{"formula": "interstitial H near the interface of SiO2 on relaxed Si0.25Ge0.75(001)", "case": "1.0 Å inward from interface 2 in amorphous SiO₂, bonded to 1 Ge + 1 Si at q = +1 and to 1 Si at q = -1", "xc": "r2SCAN", "remark": "one site in one model; its depth differs with its charge; the same calculation in HSE06 missed its lab check", "(+1/-1) charge transition level above the VBM of Si₀.₂₅Ge₀.₇₅ [eV]": 0.25}